{"formula": "hexagonal ZnZrTe3", "sg": "P6_3/mmc", "xc": "r²SCAN+rVV10", "ΔEf [eV per atom]": -0.7}
{"formula": "cubic Pb2Cu2O7", "sg": "Fd-3m", "xc": "r²SCAN+U", "largest local moment [μB]": 0.90, "saturation magnetization [T]": 0.00, "abs(P(EF)) [%]": 0.00, "E(lowest non-FM order) − E(FM) [meV per magnetic atom]": -51}